Calculated properties

Task: estimate the DD-PBE0 on HSE06 geometries result for Zn on Al's site next to interstitial H in wurtzite AlN (space group P63mc) (charge +1, spin 1/2, about Cs symmetry, nucleus: Al with 4 N at 1.86 to 1.94 Å, 1.94 Å from the atom with the most spin) (remark: the isotropic part lacks core polarization).
Answer: ²⁷Al isotropic hyperfine coupling constant -20.7 MHz and ²⁷Al dipolar hyperfine coupling b (A_∥ = a_iso + 2b) 1.21 MHz

Task: estimate the DD-PBE0 on HSE06 geometries result for Si on Al's site next to Si on Al's site in θ-Al2O3 (space group C2/m) (charge -1, spin 1/2, on the Al site with 4 O at a mean 1.77 Å and the Al site with 6 O at a mean 1.93 Å, about Cs symmetry, nucleus: Al with 6 O at 1.84 to 1.98 Å, 3.23 Å from the atom with the most spin, mean of 2 alike) (remark: this charge is never the stable one; the isotropic part lacks core polarization).
Answer: ²⁷Al isotropic hyperfine coupling constant 39.5 MHz and ²⁷Al dipolar hyperfine coupling b (A_∥ = a_iso + 2b) 2.62 MHz